Computed values

Task: estimate the PET-OMat-S (machine-learned potential) result for Co1 La2 Ni7 Zn2 in P6̄m2.
Answer: volume 15 Å³/atom